Calculated properties

HSE06 run on WMoSi2 (110) (P4mm), 6.7 Å thick layer finished: calculated energy band gap = 0.00 eV
M06-SX run on BaGaF5 (C2/c) finished: calculated energy band gap = 8.88 eV
PBEsol run on TiAl3Ir4Co16 (P-43m) finished: calculated energy band gap = 0.00 eV
r²SCAN run on Ta2WB2, film, in (100) orientation,, thickness: approx. 12 Å, indexing: ordered cell, substitution: Nb for outermost Ta finished: calculated energy band gap = 0.00 eV
HSE06 run on Ca5Mg4Al (P4/mmm) finished: calculated energy band gap = 0.00 eV
HSE06 run on Hf4AuGeN2 (P-6m2) finished: calculated energy band gap = 0.00 eV
HSE03 run on CuZnBi (Cmcm), 2D sheet, 1 layer thick finished: calculated energy band gap = 0.00 eV
r²SCAN run on SnHgS2 (P-1), (100) surface, 11.2 Å film finished: calculated energy band gap = 0.00 eV